[r2SCAN+rVV10] Sn2Mo3O8 (R3m): density = 5.66 g/cm³, cohesive energy = 5.59 eV/atom
[r2SCAN+rVV10] monoclinic AlO6SnTa (P2, no. 3): magnetic moment = 0.00 μB per atom
[r2SCAN+U] monoclinic GaGdMnO6Sr (P21, no. 4): density = 6.95 g/cm³, energy above competing phases = 20 meV/atom
[r2SCAN+rVV10] monoclinic La2O5Sn (P21/c, no. 14): density = 7.22 g/cm³, energy above competing phases = 18 meV/atom, cohesive energy = 6.40 eV/atom
[r2SCAN+rVV10] monoclinic CCuNbO5 (C2/c, no. 15): density = 4.82 g/cm³, energy above competing phases = 71 meV/atom, cohesive energy = 5.95 eV/atom
[r2SCAN] triclinic As4Ca2S10Si (P-1, no. 2), nonmagnetic calculation: formation energy = -0.76 eV per atom
[r2SCAN] rhombohedral AlNi18O38 (R-3, no. 148): magnetic moment = 0.00 μB per atom
[r2SCAN] orthorhombic CaHfSe6Y2 (Fdd2, no. 43): volume = 27.8 Å³ per atom